DFT results

Formula & Space group & Method & SOC-induced valence-band spin splitting [meV] & VB spin-splitting coefficient α [eV Å] & Magnitude of the conduction-band spin splitting [meV] & Spin-splitting coefficient α_CB [eV Å] \\
\hline
PbGaO(BO3) & Pnma, no. 62 & r2SCAN + spin-orbit coupling & 0.00 & 0.00 & 0.00 & 0.00 \\
CeAc2UO8 & P2/m, no. 10 & r2SCAN + spin-orbit coupling & 0.00 & 0.00 & 0.00 & 0.00 \\
LaV3O9 & P21/m, no. 11 & r2SCAN + spin-orbit coupling & 0.00 & 0.00 & 0.00 & 0.00 \\
FrCaAlF6 & Imma & r2SCAN + spin-orbit coupling & 0.00 & 0.00 & 0.00 & 0.00 \\